Simulation summary

We ran optB86b-vdW on r2SCAN geometries on titanium diffusing by the vacancy mechanism in tungsten disilicide (I4/mmm) (substituting for W, as a complex with a vacant W site) (remark: the same calculation in r2SCAN missed its lab check; may not be converged with the cell's size; an upper bound) and found that its extrinsic diffusion activation energy (fixed vacancy concentration) is 6.40 eV.

When gallium diffusing by the vacancy mechanism in titanium disilicide (Fddd) (occupying the Si lattice site, associated with a missing Si atom, lattice constants in the order c > b > a) is calculated with PBEsol on r2SCAN geometries (remark: the same calculation in r2SCAN missed its lab check), the extrinsic diffusion activation energy (fixed vacancy concentration) is 0.61 eV.

We ran PBEsol on r2SCAN geometries on tungsten diffusing by the vacancy mechanism in ruthenium aluminide (Pm-3m) (substituting for Al, as a complex with a vacant Al site) (remark: the same calculation in r2SCAN missed its lab check; the vacancy wasn't relaxed in its final electronic state) and found that its extrinsic diffusion activation energy (fixed vacancy concentration) is 4.56 eV.

When gold diffusing by the vacancy mechanism in dititanium nitride (P42/mnm) (substituting for Ti, as a complex with a vacant Ti site) is calculated with r2SCAN meta-GGA (remark: this method missed its lab check), the extrinsic diffusion activation energy (fixed vacancy concentration) is 0.82 eV.

When tin diffusing by the vacancy mechanism in titanium trialuminide (I4/mmm) (substituting for Al, as a complex with a vacant Al site) is calculated with PBEsol on r2SCAN geometries (remark: the same calculation in r2SCAN missed its lab check; an upper bound), the extrinsic diffusion activation energy (fixed vacancy concentration) is 0.56 eV.

When lithium diffusing by the vacancy mechanism in molybdenum disilicide (I4/mmm) (substituting for Si, as a complex with a vacant Si site) is calculated with r2SCAN meta-GGA (remark: this method missed its lab check; may not be converged with the cell's size), the extrinsic diffusion activation energy (fixed vacancy concentration) is 1.11 eV.

We ran RPBE on r2SCAN geometries on nickel diffusing by the vacancy mechanism in tantalum disilicide (P6222) (substituting for Ta, as a complex with a vacant Ta site) (remark: the same calculation in r2SCAN missed its lab check; an upper bound) and found that its extrinsic diffusion activation energy (fixed vacancy concentration) is 4.84 eV.

We ran RPBE on r2SCAN geometries on nickel diffusing by the vacancy mechanism in tantalum hemicarbide (P-3m1) (substituting for Ta, as a complex with a vacant Ta site) (remark: the same calculation in r2SCAN missed its lab check) and found that its extrinsic diffusion activation energy (fixed vacancy concentration) is 2.35 eV.

When Ru migration by the vacancy mechanism in NbN (P-6m2) (on N's site, paired with a vacancy of N) is calculated with r2SCAN meta-GGA (remark: this method missed its lab check; may not be converged with the cell's size; a lower path may be missing), the extrinsic diffusion activation energy (fixed vacancy concentration) is 1.61 eV.

When manganese diffusing by the vacancy mechanism in titanium nitride (Fm-3m) (substituting for N, as a complex with a vacant N site) is calculated with r2SCAN meta-GGA (remark: this method missed its lab check), the extrinsic diffusion activation energy (fixed vacancy concentration) is 2.31 eV.

When Ni migration by the vacancy mechanism in TaN (P-6m2) (on N's site, paired with a vacancy of N) is calculated with r2SCAN meta-GGA (remark: this method missed its lab check; may not be converged with the cell's size), the extrinsic diffusion activation energy (fixed vacancy concentration) is 2.19 eV.

When aluminum diffusing by the vacancy mechanism in iridium oxide (P42/mnm) (substituting for Ir, as a complex with a vacant Ir site) is calculated with PBEsol on r2SCAN geometries (remark: the same calculation in r2SCAN missed its lab check), the extrinsic diffusion activation energy (fixed vacancy concentration) is 4.69 eV.